Computed values

HSE06 run on HfPtZn (P-62m) finished: incompressibility = 163 GPa
PBEsol run on TaW2Cr (Imm2) finished: incompressibility = 276 GPa